Simulation summary

At the BLYP level, CaCrMnP2 in I-4m2 (-1.5% equibiaxial strain in (100)) shows a density of states within about 0.2 eV of the Fermi level of 0.566 states/eV per atom, a spin polarisation near the Fermi level of 1.23 % and a largest spin moment on one atom of 1.611 μB.
According to DFT (PBEsol), Cu3Au2Sn in C2/m (-1% equibiaxial strain in (010)) has a density of states within about 0.2 eV of the Fermi level of 0.303 states/eV per atom, an energy relative to the unstrained cell of 0.543 meV/atom and a mean in-plane stress, positive in tension of -0.511 GPa.
According to r2SCAN meta-GGA, AgCuZn4 in P4/mmm has a density of states within about 0.2 eV of the Fermi level of 0.322 states/eV per atom.
At the DFT-LDA level, Y2IrCuC in P4/mmm (lattice parameters set to Y2IrAuC values) shows a density of states within about 0.2 eV of the Fermi level of 0.317 states/eV per atom.